| Crystal | Symmetry | Case | Theory | Remark | Result |
|---|---|---|---|---|---|
| magnesium scandium nitride (MgSc5N6) | C2/m, monoclinic | (010)-oriented surface, 14.2 Å film | DFT (r2SCAN) | - | surface energy γ 2.84 J/m2 |
| YPdAl5 intermetallic | P4/mmm, tetragonal | neutral antisite Pd on the Al sublattice (12-fold site), 28-atom cell, from the pure elements | DFT (r2SCAN) | - | ΔEf -1.37 eV |
| Mg2PdO4 | Cmmm | Pt substituting for Pd, 1 in 4 | AM05 | - | theoretical max. energy gap near EF 1.429 eV; theoretical energy gap between occupied and unoccupied states 1.429 eV |
| BaInTeO6(11-20) surface | P312, trigonal | 8.2 Å film | DFT (LDA) | - | D(E) averaged from about 0.2 eV below to about 0.2 eV above EF 1.077 states/eV per atom |
| Cd4Zn4S5Te3 | P3m1, trigonal | neutral Zn vacancy (next to 3 S and 1 Te), 48-atom cell | HISS | doubtful: a hybrid seldom loses a moment, so this one has probably kept a false state from its start | theoretical max. energy gap near EF 1.344 eV; theoretical energy gap between occupied and unoccupied states 0.000 eV; net magnetic moment of the simulation cell (spin only) 0.000 μB; largest local spin magnetic moment μ_spin 0.117 μB |
| Au2Cu2SnBi intermetallic | I4mm, tetragonal | (100)-oriented surface, 8.4 Å film | r2SCAN+rVV10 | doubtful | D(E) averaged from about 0.2 eV below to about 0.2 eV above EF 0.372 states/eV per atom |
| ZrAuGa | F-43m | - | PET-OMat-S (machine-learned potential) | - | longitudinal wave speed cL in a polycrystal 4.406 km/s; shear sound speed (polycrystalline) 2.248 km/s; θD^el 272.4 K |
| As2Te5 | C2/m, monoclinic | neutral antisite As on the Te sublattice (2-fold site), 35-atom cell, Te-rich | MS-B86bl | doubtful: it includes the strain energy of another functional's geometry | ΔEf 0.35 eV |
| indium gallium sulfide (InGa3S4) | R3m, rhombohedral | neutral S vacancy (site 1 of 4), 32-atom cell, from the pure elements | r2SCAN+D3(BJ) | - | ΔEf 3.67 eV |
| copper vanadium sulfide (Cu2VS4) | P-42m, tetragonal | - | MGGAC | - | D(E) averaged from about 0.2 eV below to about 0.2 eV above EF 0.801 states/eV per atom |
| rock-salt SnAs(110) surface | Fm-3m, cubic | 12.1 Å film | r2SCAN+rVV10 | - | theoretical Eg 0.00 eV |
| Fe3Pt2Ni5 intermetallic | P4/mmm, tetragonal | - | DFT (PBEsol) | - | shear sound speed (polycrystalline) 2.830 km/s; θD^el 414.8 K |